With DFT-PBEsol, we obtain for the band of the Si-O stretch of OH bonded to Si (mixed with the motion of the slab's own bonds; the lower in wavenumber of 2 such; one mode per cell) at the reacting site before the step O-H* + SiH2I2 → O-SiH2I* + HI on a-SiO2 (4.1 OH/nm²) (1.5 nm² surface cell) (remark: not checked against measurements; one small patch, and a learned potential made the glass; less sure, as it couples to atoms that were held; rough, from few k-points) an integrated IR absorption intensity per cell, summed over both in-plane polarisations of 77 km/mol.